Simulation summary

formula & space group & case & method & result \\
\hline
MnFe$_3$Ni$_8$ & No. 69 & - & WC & density of states within about 0.4 eV of the Fermi level 0.960 states/eV per atom; spin polarisation near the Fermi level -34.30 %; largest spin moment on one atom 2.913 μB \\
InSb & No. 53 & +1.5% [001] uniaxial strain & v2-sregTM & density of states within about 0.4 eV of the Fermi level 0.534 states/eV per atom \\
AgCuSnTe$_3$ & No. 11 & - & r²SCAN & density of states within about 0.4 eV of the Fermi level 0.444 states/eV per atom \\
ZrSc$_5$Ru$_8$In$_2$ & No. 10 & - & HSE06 & density of states within about 0.4 eV of the Fermi level 0.449 states/eV per atom \\